First-principles data

Compound & Case & Functional & Remark & E$_{seg}$ relative to the same defect in bulk NiSi (negative = bound) [eV] \\
\hline
diffusion of the interstitial O along the coincidence interface of Pnma NiSi(010) with two sheets of graphene & near-coincidence match of 4:21 surface cells, in-plane rotation 12.6°, misfit accommodated by straining graphene 2.4% and 1% & r2SCAN+rVV10 & the same calculation in r2SCAN missed its lab check; an idealized interface; some host atoms leave their sites in the lowest form & -3.52 \\
O interstitial transport along the (110) twin in MnP-structured NiSi & - & DFT (r2SCAN) & not checked against measurements; some host atoms leave their sites in the lowest form & -0.76 \\